Simulation summary

With GAM, we obtain for Nb₂RuCu [Cmmm, #65] a formation energy of 0.02 eV per atom.
Calculations on V2Pt2S6TeSe [Cm] with r²SCAN+D3(BJ) yield a lowest optical phonon at the zone centre (negative if imaginary) of 90.69 cm⁻¹.
Calculations on ZrPd2Au [I4/mmm] with MACE-MPA-0 (machine-learned potential) yield an elastic constant C44 of 101.2 GPa, a Poisson's ratio (Hill average) of 0.320, a longitudinal speed of sound in a polycrystal of 4.774 km/s, a transverse speed of sound in a polycrystal of 2.457 km/s and an elastic Debye temperature of 318.4 K.
Calculations on Cu₃AuInSn [P3m1, #156] with r²SCAN yield a formation energy of 0.08 eV per atom.